Simulation summary

formula & space group & system & functional & remark & result & measured \\
\hline
Ag4HgGe2S7 & Cc & - & DFT (r2SCAN) & - & electronic dielectric permittivity ε$_{el}$ (r2SCAN meta-GGA) 7.19 & - \\
FeIr3 & Pm-3m & dilute Cu solute & DFT (r2SCAN) & - & E$_{sol}$(Cu) 0.27 eV; enthalpy of dissolution per Cu atom at saturation 0.27 eV; lattice volume change per dissolved copper atom -2.0 Å3; heat of solution at saturation minus that from the element 0.00 eV & - \\
CuPb$_{3}$K$_{5}$I$_{12}$ & Pm & - & HSEsol & - & formation energy per atom -1.1 eV atom⁻¹ & - \\
Bi$_{2}$S$_{3}$ & R-3m & - & G0W0@r2SCAN (with r2SCAN's spin-orbit coupling added) & - & theoretical smallest direct gap from G0W0 with spin-orbit coupling 0.66 eV; theoretical minimum direct gap minus fundamental gap from G0W0 with spin-orbit coupling 0.00 eV & - \\
WZr$_{15}$O$_{9}$N$_{16}$ & P1 & (-311) surface plane & DFT (r2SCAN) & may be polar & surface formation energy 1.5 J/m^2 & - \\
CrBaNa$_{2}$O$_{5}$ & I4/mcm & face: (0 0 1) & DFT (r2SCAN) & - & A({001})/A$_{total}$ from the Wulff construction 22 % & - \\
Ag2Ru2O7 & Fd-3m & neutral O vacancy & DFT (r2SCAN) & - & change in net magnetic moment per vacancy 0.63 Bohr magnetons & - \\
LiMgGaTe3 & I-42d & - & r2SCAN+rVV10 & - & total magnetic moment per atom 0.0 μB per atom & - \\
BiGe$_{3}$Te$_{4}$ & Pm & (10-1) surface plane & optB86b-vdW & - & surface formation energy 0.3 J/m^2 & - \\
Sn$_{15}$Ti$_{8}$TeO$_{48}$ & Cmm2 & - & hybrid DFT (HSE06) & - & mean atomic volume 12 A^3/atom & - \\
PbLi$_{2}$O$_{3}$ & C2/c & - & DFT (r2SCAN) & - & K$_{0}$ 92 GPa & - \\
IrTb₃Te₂ & C2/m, #12 & - & RPBE & - & nitrogen adsorption energy calculated with the RPBE functional -0.90 eV & - \\
MgCrPt2 & P4/mmm & - & DFT (r2SCAN) & - & theoretical electronic band gap 0.0 eV & - \\
Cu$_{3}$AgI$_{4}$ & Pnma & interstitial hydrogen & r2SCAN, against HSE06's band edges & - & position of the defect's donor level below E$_{CBM}$ 2.37 eV; acceptor charge transition level referenced to the VBM 1.14 eV; energy separation between the deepest defect level and the nearest band edge 1.14 eV; ΔE$_{form}$(H_i, q = +1) at the VBM 1.39 eV & - \\
BiAlAsO$_{6}$B & P1 & - & DD-r2SCANH with spin-orbit coupling & - & smallest vertical gap relative to the band gap E$_{g}$, both from DD-r2SCANH 0.10 eV & - \\
CrN & P-6m2 & no spin & DFT (r2SCAN) & - & density 6.92 g cm⁻³; E$_{coh}$ 4.62 eV atom⁻¹; electronic DOS g(E$_{F}$) 0.724 per eV per atom & CrN (cubic, Fm-3m): density 6.14 g/cm³ (theoretical); CrN (rock-salt, Fm-3m): cohesive energy 5.15 eV per atom \\
ordered K$_{0.5}$Na$_{0.5}$P & P2$_{1}$2$_{1}$2$_{1}$ & (101) surface plane & DFT (r2SCAN) & - & surface formation energy 0.3 J/m^2 & - \\
BiNaS$_{2}$ & Fdd2 & neutral bismuth monovacancy & DFT (r2SCAN) & - & change in net magnetic moment per vacancy 1 Bohr magnetons & - \\
In$_{2}$CaS$_{4}$ & R-3m & (0001) surface plane & r2SCAN+rVV10 & - & surface formation energy 0.1 J/m^2 & - \\
MgAu2P2S6 & C2/m & - & r2SCANh & - & total magnetic moment per atom 0.0 μB per atom & - \\
Zn$_{12}$Mg$_{12}$Tl$_{2}$Te$_{13}$Se$_{13}$ & P1 & (111) surface plane & DFT (r2SCAN) & may be polar & surface formation energy 0.5 J/m^2 & - \\
Nb$_{2}$TaRbO$_{8}$ & Cmcm & (010) surface plane, atoms: as cut & band alignment in G0W0 (on r2SCAN's bands) & - & G0W0 ionization potential 5.32 eV; electron affinity from one-shot GW 0.62 eV & - \\
ordered PtGe$_{0.5}$Si$_{0.5}$ & P2$_{1}$/m & - & DFT (r2SCAN) & - & density 12.92 g cm⁻³; energy above the convex hull of competing phases 9 meV/atom; E$_{coh}$ 5.56 eV atom⁻¹; electronic DOS g(E$_{F}$) 0.23 per eV per atom & - \\
AlFe$_{2}$B$_{2}$ & I4$_{1}$/amd & - & DFT (r2SCAN) & - & E$_{form}$ of the lowest-energy stoichiometric antisite pair 1.93 eV & - \\